DFT results

When Cl substituting for Ni at the coincidence interface of Si-terminated NiSi2(111) with Ti-terminated TiN(111) (one solute atom per 0.88 nm², matched at 7:12 surface cells, rotated by 10.9°, TiN strained by -2.8% and -2.8%) is calculated with DFT (PBEsol) (remark: the same calculation in r2SCAN missed its lab check; an idealized interface, with no sites tried inside the TiN; the conductor would break within itself first), the Rice-Wang change in work of separation per solute atom, solute on the TiN fracture surface (negative if embrittling) is -3.62 eV.
We ran DFT (r2SCAN) on Re at the Σ11 (332)[1-10] STGB in bcc Mo (one solute atom per 0.93 nm²) (remark: only its sign was checked against measurements) and found that its Rice-Wang embrittlement energy per solute atom, signed negative for embrittlers and positive for cohesion enhancers, solute at its lowest-energy site on either fracture surface is 0.41 eV and its areal change in separation energy caused by the solute, for the most favorable site on either fracture surface is 0.07 J m-2.
We ran RPBE on Ti solute atom at the [001] symmetric tilt Σ5 (210) grain boundary in face-centred cubic Cu (one solute atom per 0.86 nm²) (remark: only its sign in r2SCAN was checked against measurements) and found that its Rice-Wang embrittlement energy per solute atom, signed negative for embrittlers and positive for cohesion enhancers, solute at its lowest-energy site on either fracture surface is 0.00 eV.
When Cl at the coincidence interface of Mo(110) with TiN(001) (one solute atom per 0.84 nm², matched at 12:10 surface cells, rotated by 26.2°, TiN strained by -1.9% and -4.1%) is calculated with RPBE (remark: the same calculation in r2SCAN missed its lab check; an idealized interface, with no sites tried inside the TiN; the fracture surfaces are metastable), the Rice-Wang change in work of separation per solute atom, solute on the TiN fracture surface (negative if embrittling) is -2.93 eV.
When F at the coincidence interface of W(110) with N-terminated TiN(111) (one solute atom per 0.99 nm², matched at 14:13 surface cells, rotated by 0.8°, TiN strained by 0.8% and -2.2%) is calculated with DFT (r2SCAN) (remark: this method missed its lab check; an idealized interface, with no sites tried inside the TiN), the ΔW_sep per solute atom (Rice-Wang), solute on the W fracture surface, negative for embrittlement is -3.17 eV and the ΔW_sep (solute on the W fracture surface) is -0.51 J m-2.
We ran RPBE on Mo at the coincidence boundary between Ru (0001) and 3C-SiC (111) terminated by Si (one solute atom per 0.76 nm², matched at 4:3 surface cells, rotated by 30°, SiC strained by 1.4% and 1.4%) (remark: the same calculation in r2SCAN missed its lab check; an idealized interface, with no sites tried inside the SiC; includes a transfer of charge that parted faces wouldn't have) and found that its Rice-Wang change in work of separation per solute atom, solute on the SiC fracture surface (negative if embrittling) is 1.68 eV.
When NiAl (CsCl prototype), Σ5 (310)[001] symmetric tilt GB, Si on Ni site (one solute atom per 0.78 nm²) is calculated with DFT (PBEsol) (remark: not checked against measurements), the Rice-Wang embrittlement energy per solute atom, signed negative for embrittlers and positive for cohesion enhancers, solute at its lowest-energy site on either fracture surface is -1.10 eV.
We ran DFT (r2SCAN) on chlorine substituted for titanium at the (131) twin boundary in C54-structured TiSi2 (one solute atom per 0.73 nm², with a the shortest axis and c the longest) (remark: not checked against measurements; a lower, rearranged form isn't counted) and found that its Rice-Wang embrittlement energy per solute atom, signed negative for embrittlers and positive for cohesion enhancers, solute at its lowest-energy site on either fracture surface is -4.61 eV, its areal change in separation energy caused by the solute, for the most favorable site on either fracture surface is -1.01 J m-2 and its E_seg^FS (substitutional in bulk TiSi2 → lowest-energy site on either fracture surface, negative = bound) is -5.85 eV.
We ran DFT (PBEsol) on H at the Cu/TaN coincidence phase boundary, (111) plane of Cu against the Ta-terminated (0001) plane of WC-type TaN (one solute atom per 0.66 nm², matched at 4:3 surface cells, rotated by 30°, TaN strained by -0.6% and -0.6%) (remark: the same calculation in r2SCAN missed its lab check; an idealized interface, with no sites tried inside the TaN; the conductor would break within itself first) and found that its ΔW_sep per solute atom (Rice-Wang), solute on the Cu fracture surface, negative for embrittlement is -0.12 eV.
When interstitial C at the coincidence interface of B20 CoSi(001) with Ti(0001) (one solute atom per 1.15 nm², matched at 6:15 surface cells, rotated by 0°, Ti strained by 3.4% and -0.5%) is calculated with DFT (PBEsol) (remark: the same calculation in r2SCAN missed its lab check; an idealized interface, with no sites tried inside the Ti; the partner has distorted; the interface was relaxed in a higher electronic state; a lower, rearranged form isn't counted; the conductor would break within itself first), the ΔW_sep per solute atom (Rice-Wang), solute on the Ti fracture surface, negative for embrittlement is 0.17 eV.
When Si solute atom at the [001] symmetric tilt Σ5 (210) grain boundary in face-centred cubic Rh (one solute atom per 0.81 nm²) is calculated with DFT (r2SCAN) (remark: only its sign was checked against measurements; the host has moments that may be an artifact), the Rice-Wang embrittlement energy per solute atom, signed negative for embrittlers and positive for cohesion enhancers, solute not redistributed after cleavage is 0.27 eV and the change in work of separation per unit area (solute left in its as-cleaved position) is 0.05 J m-2.
When Ta substituting for Al at the Σ3 (112)[1-10] symmetric tilt grain boundary in RuAl with the CsCl structure (one solute atom per 0.87 nm²) is calculated with RPBE (remark: not checked against measurements), the Rice-Wang embrittlement energy per solute atom, signed negative for embrittlers and positive for cohesion enhancers, solute not redistributed after cleavage is 0.74 eV.
When Mo at the symmetric [1-210] tilt grain boundary with (10-13) boundary plane in hcp Ru (one solute atom per 0.67 nm²) is calculated with RPBE (remark: only its sign in r2SCAN was checked against measurements), the Rice-Wang embrittlement energy per solute atom, signed negative for embrittlers and positive for cohesion enhancers, solute at its lowest-energy site on either fracture surface is 0.02 eV.
We ran DFT (PBEsol) on Ni at the Σ9 symmetric tilt grain boundary with [1-10] tilt axis and (221) habit plane in fcc Ag (one solute atom per 0.76 nm²) (remark: only its sign in r2SCAN was checked against measurements) and found that its Rice-Wang embrittlement energy per solute atom, signed negative for embrittlers and positive for cohesion enhancers, solute at its lowest-energy site on either fracture surface is 0.07 eV.
We ran RPBE on interfacial Ru at coincident Cu(111)/w-AlN(000-1) (N-terminated) (one solute atom per 0.72 nm², matched at 13:9 surface cells, rotated by 13.9°, AlN strained by -2.2% and -2.2%) (remark: the same calculation in r2SCAN missed its lab check; an idealized interface, with no sites tried inside the AlN; the fracture surfaces are metastable; a lower, rearranged form isn't counted; the conductor would break within itself first; includes a transfer of charge that parted faces wouldn't have) and found that its Rice-Wang change in work of separation per solute atom, solute on the AlN fracture surface (negative if embrittling) is -0.52 eV.
We ran DFT (PBEsol) on Ti substituting for Si at the (011) twin boundary in MnP-type NiSi (one solute atom per 0.66 nm²) (remark: not checked against measurements) and found that its Rice-Wang embrittlement energy per solute atom, signed negative for embrittlers and positive for cohesion enhancers, solute at its lowest-energy site on either fracture surface is -0.26 eV.
We ran RPBE on B at the Ir/TaN coincidence phase boundary, (111) plane of Ir against the Ta-terminated (0001) plane of WC-type TaN (one solute atom per 1.02 nm², matched at 16:13 surface cells, rotated by 13.9°, TaN strained by 2.7% and 2.7%) (remark: the same calculation in r2SCAN missed its lab check; an idealized interface, with no sites tried inside the TaN; the conductor would break within itself first) and found that its ΔW_sep per solute atom (Rice-Wang), solute on the Ir fracture surface, negative for embrittlement is -0.23 eV.
We ran DFT (PBEsol) on an C atom in an interstitial site at the Σ5 (210) symmetric tilt grain boundary with tilt axis [001] in L12 Al3Sc (one solute atom per 1.12 nm²) (remark: not checked against measurements) and found that its Rice-Wang embrittlement energy per solute atom, signed negative for embrittlers and positive for cohesion enhancers, solute at its lowest-energy site on either fracture surface is -0.51 eV.
We ran RPBE on Co-site Ag at the Σ11 symmetric tilt grain boundary with (113) boundary plane and [1-10] tilt axis in fluorite CoSi2 (one solute atom per 0.94 nm²) (remark: not checked against measurements; the fracture surfaces are metastable) and found that its Rice-Wang embrittlement energy per solute atom, signed negative for embrittlers and positive for cohesion enhancers, solute at its lowest-energy site on either fracture surface is -1.61 eV.
When Ni at the Rh(111)/α-quartz SiO2(0001) coincidence interface with O-terminated SiO2 (one solute atom per 0.81 nm², matched at 13:4 surface cells, rotated by 13.9°, SiO2 strained by -1.5% and -1.5%) is calculated with DFT (r2SCAN) (remark: this method missed its lab check; an idealized interface, with no sites tried inside the SiO2; the host has moments that may be an artifact; the fracture surfaces are metastable; the bare oxygen-rich face may have a lower form), the ΔW_sep per solute atom (Rice-Wang), solute on the Rh fracture surface, negative for embrittlement is -0.19 eV and the ΔW_sep (solute on the Rh fracture surface) is -0.04 J m-2.
We ran RPBE on sulfur substituted for scandium at the coincidence-site-lattice (CSL) interface of Al3Sc(111) and Ru(0001) (one solute atom per 0.87 nm², matched at 3:13 surface cells, rotated by 16.1°, Ru strained by 2.7% and 2.7%) (remark: the same calculation in r2SCAN missed its lab check; an idealized interface, with no sites tried inside the Ru; the conductor would break within itself first) and found that its Rice-Wang change in work of separation per solute atom, solute on the Al3Sc fracture surface (negative if embrittling) is -0.64 eV.
We ran DFT (PBEsol) on interstitial B at the coincidence interface of tetragonal MoSi2(110) with Si-terminated 3C-SiC(111) (one solute atom per 0.71 nm², matched at 4:9 surface cells, rotated by 0.1°, SiC strained by -2% and -2.3%) (remark: the same calculation in r2SCAN missed its lab check; an idealized interface, with no sites tried inside the SiC; a lower, rearranged form isn't counted) and found that its Rice-Wang change in work of separation per solute atom, solute on the MoSi2 fracture surface (negative if embrittling) is 0.03 eV.
We ran DFT (r2SCAN) on an interstitial C atom at the Σ5 (210)[001] symmetric tilt boundary of fluorite-structured NiSi2 (one solute atom per 1.30 nm²) (remark: not checked against measurements; the cut leaves faces that lie above the crystal's plain ones) and found that its Rice-Wang embrittlement energy per solute atom, signed negative for embrittlers and positive for cohesion enhancers, solute not redistributed after cleavage is 0.63 eV, its change in work of separation per unit area (solute left in its as-cleaved position) is 0.08 J m-2 and its segregation energy to the free surface from an interstitial site in bulk NiSi2, solute left where cleavage leaves it (negative if bound) is -2.27 eV.
We ran DFT (r2SCAN) on Ni at the W Σ3 (111) symmetric tilt GB with [1-10] tilt axis (bcc) (one solute atom per 0.70 nm²) (remark: only its sign was checked against measurements) and found that its Rice-Wang embrittlement energy per solute atom, signed negative for embrittlers and positive for cohesion enhancers, solute at its lowest-energy site on either fracture surface is 0.22 eV and its areal change in separation energy caused by the solute, for the most favorable site on either fracture surface is 0.05 J m-2.